Simulation summary

formula	symmetry	system	functional	remark	step dipole moment per repeat unit (positive when it reduces the work function) [D]
Co	Fm-3m	ledge along [011] on the (100)-oriented surface, unreconstructed, one layer high, from the vicinal (7 -1 1) surface with terraces 8.6 Å wide	DFT (PBEsol)	such dipoles came out smaller than the few measured ones	0.074